First-principles data

Within r2SCAN, the silicon–vacancy complex (Si<sub>Ga</sub>–V<sub>N</sub>) in wurtzite gallium nitride (P6<sub>3</sub>mc, hexagonal) (M<sub>tot</sub> = 1 μ_B at q = +3, M<sub>tot</sub> = 0 μ_B at q = +2, metastable state at q = +2) (remark: one charge is never the lowest (negative U); the pair isn't bound at some charges; one charge would lose its carrier to a band; such values missed their lab check) is found to have an effective phonon energy ħΩ in charge state +3, along the +3/+2 configuration coordinate of 21 meV, a Franck–Condon shift d<sub>FC</sub> in charge state +2, from the geometry of charge state +3 of 0.92 eV, a Huang–Rhys factor on the q = +2 potential energy surface, starting from the q = +3 structure of 33, an effective phonon energy ħΩ in charge state +2, along the +3/+2 configuration coordinate of 25 meV and an emission FWHM at 0 K for electron capture in charge state +3 of 0.41 eV.

Within r2SCAN, Cu on Hf's site in monoclinic HfO2 (P21/c) (net spin 2 μB at charge -1 and 1 μB at charge -2, in a metastable form at charge -1) (remark: one vibration describes it poorly; such values missed their lab check) is found to have an effective phonon energy ħΩ in charge state -1, along the -1/-2 configuration coordinate of 26 meV, a Huang–Rhys factor on the q = -2 potential energy surface, starting from the q = -1 structure of 49, an effective phonon energy ħΩ in charge state -2, along the -1/-2 configuration coordinate of 18 meV and an emission FWHM at 0 K for electron capture in charge state -1 of 0.40 eV.

Cobalt at the zirconium position in monoclinic zirconia (net magnetization 5 μB (q = 0), 4 μB (q = -1)) was studied in HSE06 (remark: such values missed their lab check), where its effective phonon energy ħΩ in charge state 0, along the 0/-1 configuration coordinate equals 31 meV, its Franck–Condon shift d<sub>FC</sub> in charge state -1, from the geometry of charge state 0 equals 1.31 eV, its Huang–Rhys factor on the q = -1 potential energy surface, starting from the q = 0 structure equals 34, its effective phonon energy ħΩ in charge state -1, along the 0/-1 configuration coordinate equals 34 meV and its emission FWHM at 0 K for electron capture in charge state 0 equals 0.55 eV.

Zinc at the silicon position in beta-silicon nitride (net magnetization 1 μB (q = +1), 2 μB (q = 0)) was studied in HISS (remark: the spin is unsure; a lower electronic state was found; one vibration describes it poorly; such values missed their lab check), where its effective phonon energy ħΩ in charge state +1, along the +1/0 configuration coordinate equals 89 meV, its Huang–Rhys factor on the q = 0 potential energy surface, starting from the q = +1 structure equals 110, its effective phonon energy ħΩ in charge state 0, along the +1/0 configuration coordinate equals 41 meV and its emission FWHM at 0 K for electron capture in charge state +1 equals 0.92 eV.

Within r2SCAN, tellurium at the oxygen position in α-quartz silica (P3<sub>2</sub>21, trigonal) (M<sub>tot</sub> = 2 μ_B at q = +2, M<sub>tot</sub> = 1 μ_B at q = +1, metastable state at q = +2) (remark: one vibration describes it poorly; such values missed their lab check) is found to have an effective phonon energy ħΩ in charge state +2, along the +2/+1 configuration coordinate of 51 meV, a Huang–Rhys factor on the q = +1 potential energy surface, starting from the q = +2 structure of 44 and an effective phonon energy ħΩ in charge state +1, along the +2/+1 configuration coordinate of 32 meV.

Sulfur at the oxygen position in IGZO (InGaZnO<sub>4</sub>) (P2/m, monoclinic) (ordered-cation cell, O site, neighbours 1 Ga + 3 In, d<sub>avg</sub> = 2.15 Å, M = 1 μB (q = +1), M = 0 μB (q = 0), metastable at q = +1) was studied in HSE06 (remark: one charge is never the lowest (negative U); such values missed their lab check), where its effective phonon energy ħΩ in charge state +1, along the +1/0 configuration coordinate equals 22 meV, its Franck–Condon shift d<sub>FC</sub> in charge state 0, from the geometry of charge state +1 equals 1.03 eV, its Huang–Rhys factor on the q = 0 potential energy surface, starting from the q = +1 structure equals 31, its effective phonon energy ħΩ in charge state 0, along the +1/0 configuration coordinate equals 28 meV and its emission FWHM at 0 K for electron capture in charge state +1 equals 0.49 eV.

The vacancy–hydrogen complex (V<sub>O</sub>–H<sub>i</sub>) in beta-gallium oxide (C2/m, monoclinic) (3-fold Ga-coordinated O site, mean distance 1.91 Å, total magnetic moment 1 μB for q = +2 and 0 μB for q = +1, metastable configuration for q = +2) was studied in DD-r2SCAN (remark: one charge is never the lowest (negative U); the pair isn't bound at some charges; such values missed their lab check), where its effective phonon energy ħΩ in charge state +2, along the +2/+1 configuration coordinate equals 33 meV, its Franck–Condon shift d<sub>FC</sub> in charge state +1, from the geometry of charge state +2 equals 1.52 eV, its Huang–Rhys factor on the q = +1 potential energy surface, starting from the q = +2 structure equals 36, its effective phonon energy ħΩ in charge state +1, along the +2/+1 configuration coordinate equals 38 meV and its emission FWHM at 0 K for electron capture in charge state +2 equals 0.63 eV.

The germanium–vacancy pair (Ge<sub>Si</sub>–V<sub>Si</sub>) in diamond cubic silicon (net magnetization 1 μB (q = +1), 0 μB (q = 0)) was studied in HSE06 (remark: the spin is unsure; a lower electronic state was found; such values missed their lab check), where its effective phonon energy ħΩ in charge state +1, along the +1/0 configuration coordinate equals 12 meV, its Franck–Condon shift d<sub>FC</sub> in charge state 0, from the geometry of charge state +1 equals 0.49 eV, its Huang–Rhys factor on the q = 0 potential energy surface, starting from the q = +1 structure equals 38, its effective phonon energy ħΩ in charge state 0, along the +1/0 configuration coordinate equals 13 meV and its emission FWHM at 0 K for electron capture in charge state +1 equals 0.13 eV.